DFT results

Pb2SeTe(11-20) surface [R-3m], 6.7 Å thin film by DFT-PBEsol → surface energy γ 0.54 J/m^2